4H-SiC in P63mc, no. 186, under uniaxial strain of +1% in the [0001] direction, other dimensions fixed | GGA-PBEsol | elastic strain energy 1.636 meV per atom | uniaxial stress σ (positive in tension) 5.349 GPa
Tl3SbS3 in R3m, no. 160, under +6.75% shear between [0001] and [1-100] | SevenNet-0 (machine-learned potential) | elastic strain energy 1.004 meV per atom | shear stress 0.160 GPa
GaAlN2 in P3m1, +6.75% shear strain between [11-20] and [1-100] | DFT-LDA | elastic strain energy 18.18 meV per atom | shear stress 8.062 GPa
B2NAs in C2/m, no. 12, biaxial ε_∥ = -2%, (001) plane | rVV10 | elastic strain energy 7.223 meV per atom | average of the two in-plane principal stresses (tension taken as positive) -4.815 GPa
CoPtNi6Si4 in Pm, no. 6, [010] axis strained uniaxially by +1.6% | MACE-MPA-0 (machine-learned potential) | elastic strain energy 1.806 meV per atom | uniaxial stress σ (positive in tension) 3.198 GPa
AuCuSn2 in P3m1, -2.4% biaxial strain in the (0001) plane | GGA-PBE (remark: doubtful) | elastic strain energy 12.14 meV per atom
TiSn2S5Se in P3m1, no. 156, [0001] axis strained uniaxially by +1.5% | rev-vdW-DF2 | elastic strain energy 0.264 meV per atom | uniaxial stress σ (positive in tension) 0.387 GPa
In2Ga3AlSb6 in P3m1, no. 156, under +4.5% shear between [1-100] and [11-20] | PET-OMAD-S+D3(BJ) (machine-learned potential) | elastic strain energy 4.683 meV per atom | shear stress 1.123 GPa